First-principles data

When the gas-phase reaction La(vinyl)3 → La(vinyl)2 + vinyl is calculated with PBE0-D3(BJ), the interatomic distance from lanthanum to the carbon atom of the leaving ligand in the reactant is 2.447 Å, the Σ(Wiberg-Mayer bond orders) to the leaving ligand is 0.77, the relaxed force constant (1/compliance constant) of the scissile bond is 140 N/m, the Q_Bader(L), L = leaving ligand, reactant geometry is -0.64 e and the vertical electronic dissociation energy (unrelaxed fragments) is 352 kJ/mol.

When the gas-phase reaction La(nPr)3 → La(nPr)2 + nPr is calculated with PBE0-D3(BJ), the interatomic distance from lanthanum to the carbon atom of the leaving ligand in the reactant is 2.472 Å, the Σ(Wiberg-Mayer bond orders) to the leaving ligand is 0.80, the relaxed force constant (1/compliance constant) of the scissile bond is 121 N/m, the Q_Bader(L), L = leaving ligand, reactant geometry is -0.61 e and the vertical electronic dissociation energy (unrelaxed fragments) is 307 kJ/mol.